## rhombohedral AlSSi [R-3m], holes
HSE06+SOC results
thermopower at room temperature for a doping level of 1e+18 cm⁻³: 509 μV K⁻¹
thermopower at room temperature for a doping level of 1e+19 cm⁻³: 314 μV K⁻¹
thermopower at room temperature for a doping level of 1e+20 cm⁻³: 134 μV K⁻¹
thermopower at room temperature for a doping level of 1e+21 cm⁻³: 14 μV K⁻¹

## orthorhombic O9Pb3Ti2Zr [Pmm2], electrons
r2SCAN+SOC results
thermopower at room temperature for a doping level of 1e+18 cm⁻³: -633 μV K⁻¹
thermopower at room temperature for a doping level of 1e+19 cm⁻³: -435 μV K⁻¹
thermopower at room temperature for a doping level of 1e+20 cm⁻³: -238 μV K⁻¹
thermopower at room temperature for a doping level of 1e+21 cm⁻³: -55 μV K⁻¹

## tetragonal GeO6Ti2 [P42/mnm], electrons
r2SCAN+SOC results
thermopower at room temperature for a doping level of 1e+18 cm⁻³: -566 μV K⁻¹
thermopower at room temperature for a doping level of 1e+19 cm⁻³: -369 μV K⁻¹
thermopower at room temperature for a doping level of 1e+20 cm⁻³: -184 μV K⁻¹
thermopower at room temperature for a doping level of 1e+21 cm⁻³: -56 μV K⁻¹

## SrCuScTe2S [Cmcm], holes
r2SCAN+SOC results
remark: The undoped crystal's own electrons and holes change the coefficient by 10 μV/K or more up to 10¹⁸ per cm³ at 600 K and up to 10¹⁹ at 900 K, and the second set's often at heavier doping and lower temperature too. Those values hang on the gap, and on giving electrons and holes the same relaxation time. r2SCAN usually makes a gap too narrow. HSE06 gives these bands a gap of 0.90 eV
thermopower at room temperature for a doping level of 1e+18 cm⁻³: 402 μV K⁻¹
thermopower at room temperature for a doping level of 1e+19 cm⁻³: 214 μV K⁻¹
thermopower at room temperature for a doping level of 1e+20 cm⁻³: 86 μV K⁻¹
thermopower at room temperature for a doping level of 1e+21 cm⁻³: 28 μV K⁻¹

## triclinic O7TaY3 [P-1], electrons
HSE06+SOC results
thermopower at room temperature for a doping level of 1e+18 cm⁻³: -638 μV K⁻¹
thermopower at room temperature for a doping level of 1e+19 cm⁻³: -440 μV K⁻¹
thermopower at room temperature for a doping level of 1e+20 cm⁻³: -242 μV K⁻¹
thermopower at room temperature for a doping level of 1e+21 cm⁻³: -68 μV K⁻¹

## tetragonal Al3CuP2Se2 [P-4m2], holes
r2SCAN+SOC results
remark: The undoped crystal's own electrons and holes change the coefficient by 10 μV/K or more up to 10¹⁸ per cm³ at 900 K, and the second set's often at heavier doping and lower temperature too. Those values hang on the gap, and on giving electrons and holes the same relaxation time. r2SCAN usually makes a gap too narrow. HSE06 gives these bands a gap of 1.87 eV
thermopower at room temperature for a doping level of 1e+18 cm⁻³: 660 μV K⁻¹
thermopower at room temperature for a doping level of 1e+19 cm⁻³: 463 μV K⁻¹
thermopower at room temperature for a doping level of 1e+20 cm⁻³: 273 μV K⁻¹
thermopower at room temperature for a doping level of 1e+21 cm⁻³: 119 μV K⁻¹

## Ag2HgSiS4 [I-42m], holes
r2SCAN+SOC results
remark: The undoped crystal's own electrons and holes change the coefficient by 10 μV/K or more up to 10¹⁹ per cm³ at 900 K, and the second set's often at heavier doping and lower temperature too. Those values hang on the gap, and on giving electrons and holes the same relaxation time. r2SCAN usually makes a gap too narrow. HSE06 gives these bands a gap of 1.53 eV
thermopower at room temperature for a doping level of 1e+18 cm⁻³: 594 μV K⁻¹
thermopower at room temperature for a doping level of 1e+19 cm⁻³: 395 μV K⁻¹
thermopower at room temperature for a doping level of 1e+20 cm⁻³: 197 μV K⁻¹
thermopower at room temperature for a doping level of 1e+21 cm⁻³: 60 μV K⁻¹

## tetragonal Ba5Hf4S13 [I4/mmm], electrons
r2SCAN+SOC results
remark: The undoped crystal's own electrons and holes change the coefficient by 10 μV/K or more up to 10¹⁸ per cm³ at 900 K, and the second set's often at heavier doping and lower temperature too. Those values hang on the gap, and on giving electrons and holes the same relaxation time. r2SCAN usually makes a gap too narrow. HSE06 gives these bands a gap of 1.37 eV
thermopower at room temperature for a doping level of 1e+18 cm⁻³: -418 μV K⁻¹
thermopower at room temperature for a doping level of 1e+19 cm⁻³: -222 μV K⁻¹
thermopower at room temperature for a doping level of 1e+20 cm⁻³: -55 μV K⁻¹